According to SCAN, LiAg2BiCl6 [R3] (remark: doubtful) has a hole mass (harmonic mean over directions) of 2.360 m_e.